When Cu2GeO2 [C2/c] is calculated with WC, the average electron effective mass is 0.50 m₀.
When Al$_{2}$As$_{2}$GaInSb$_{2}$ [P2] is calculated with DFT-LDA (remark: doubtful: the gap is so narrow that the bands may be inverted), the average electron effective mass is 0.13 m₀.